* CsRbK$_{2}$OI$_{2}$ (space group I4mm): DFT (PBEsol) G$_{Hill}$ 5.78 GPa, VRH Young's modulus 15.11 GPa, elastic constant C$_{11}$ 28.14 GPa, elastic constant C$_{12}$ 10.49 GPa, elastic constant C$_{13}$ 5.04 GPa
* V$_{4}$FeW$_{3}$ (space group Im$\bar{3}$m): OFR2 calculated electronic band gap 0.0 eV